Computed values

Calculations on the band of the bend of OH bonded to Ga and Si (one mode per cell) at the reacting site after the step Ga-O-H* + HfCl4 → Ga-O-HfCl3* + HCl (earlier: GaMe3 binds at O-H and loses Me as CH4, then H2O replaces the grafted group's Me with OH, releasing CH4 (twice)) on SiO2(101) (α-cristobalite, 4.9 single silanols/nm²) (1.6 nm² supercell) with GGA-PBEsol (remark: not checked against measurements; another conformer than in r2SCAN+rVV10; the product may have lower forms) yield an IR intensity per cell with the field normal to the surface of 15 km/mol.